Computed values

crystal, symmetry, system, method, density of states within about 0.4 eV of the Fermi energy [states/eV per atom]
Ge₃Mo₈Si₃Ti₂, P1, "neutral V_Si defect (site 2 of 2), 32-atom cell", r²SCAN+SOC, 0.531
Al₆Ir₃Rh, P3m1, "neutral Rh_Al defect (site 5 of 6), 30-atom cell", DFT (LDA), 0.488
Al₄LaSc₅, P4/mmm, -, optB88-vdW, 0.702
C₃Nb₂V₂, R3m, -, mBEEF, 0.561